First-principles data

At the LDA (VWN) level, the (110) surface of Pt2Au in I4/mmm (9.9 Å film) (remark: doubtful: it includes the strain energy of another functional's geometry) shows a surface energy γ of 2.12 J m⁻².